Simulation summary

According to PBEsol, the (0001) facet of tin dioxide (space group No. 152) (slab thickness = 10.4 Å) has a surface energy of 0.61 J/m2.

According to r2SCAN, the (100) facet of Ga2Zr3 (space group No. 127) (slab thickness = 7.3 Å) (remark: doubtful: it includes the strain energy of another functional's geometry) has a surface energy of 2.14 J/m2.